Computed values

(In, H) co-doped rutile TiO2 (2 Ti-site In and 2 interstitial H in 8 f.u.), lowest arrangement found, stress-free, space group Pm, the ideal rutile cell's axes a ≤ b by DFT-PBEsol (remark: not checked against measurements) => lattice constant a 4.564 angstrom, b-axis length 4.835 angstrom, cell parameter along the c axis 3.047 angstrom, formula-unit volume 33.57 Å³, maximum lattice angle deviation from 90° 2.9 deg
Ca/Si co-doped zinc-blende Al0.67Sc0.33N (2.08% Ca and 2.08% Si, as fractions of cation sites), stress-free, one quasi-random Al30Sc16SiCaN48 cell by DFT (LDA) (remark: not checked against measurements) => a 4.507 angstrom